Computed values

formula; symmetry; system; functional; result
Ca₂CdCuS₄; P4/mmm; -; DFT-PBE; cell volume per atom 21.0 Å³ per atom
YCo₄Al₄Sn₄; I4/mmm; -; DFT-PBE; "lattice constant a 8.878 Å; lattice constant c 5.412 Å"
ZnSiO₃; Ibam; -; DFT (r2SCAN); electron effective mass m* 0.47 mₑ
ordered Ga₀.₇₅Al₀.₂₅As; I4̄2m; (100) plane strained biaxially by +1.5%, remaining dimensions unchanged; DFT-PBEsol; "energy relative to the unstrained structure 4.907 meV/atom; mean in-plane stress σ∥ (positive = tensile) 2.256 GPa"
YTaBr7Cl; P1; +2.4% biaxial strain in the (100) plane; PET-OMat-S+D3(BJ) (machine-learned potential); "energy relative to the unstrained structure 2.162 meV/atom; mean in-plane stress σ∥ (positive = tensile) 0.406 GPa"
Al₂GaNP₂; P3m1; under an applied pressure of 3 GPa; revPBE+D3(BJ); cell volume per atom 16.3 Å³ per atom
ordered Cu₂S₀.₅Se₀.₅; Amm2; -; DFT-PBE; "modulus of rigidity (Hill average) 18.44 GPa; isotropic Young's modulus in the Voigt–Reuss–Hill (VRH) scheme 48.65 GPa; isotropic Poisson ratio (VRH) 0.319; isotropic aggregate VP 3.493 km s⁻¹; polycrystalline transverse sound velocity 1.800 km s⁻¹; θD^el 230.0 K"
CuNbO₃; R3c; -; DFT-PBE; E_f -1.89 eV atom⁻¹